According to PBEsol, Ir2LaBaGe2 in P4mm has a lowest zone-center optical phonon frequency (negative if imaginary) of 87.96 cm⁻¹, an ab-plane electron-phonon resistivity at 300 K of 68.77 micro-ohm cm, a phonon-limited resistivity along the c axis at 300 K of 63.45 micro-ohm cm, an electron-phonon mass enhancement parameter λ of 0.304 and an electron mean free path λ (300 K) of 5.649 nm.
According to PET-OMat-S (machine-learned potential), Ca2K2AsP in P-4m2 has a Hill shear modulus of 10.20 GPa, a Hill-averaged Young's modulus of 27.40 GPa, a c11 of 42.05 GPa, a c12 of 30.21 GPa, a c13 of 14.76 GPa and a c33 of 57.69 GPa.
According to r2SCAN, Zn2Cd2MgO5 in Imm2 has a ΔE_f of -1.66 eV/atom.
According to WC, Ag2Sr2AsPO8 in Amm2 has a ΔE_f of -1.95 eV/atom.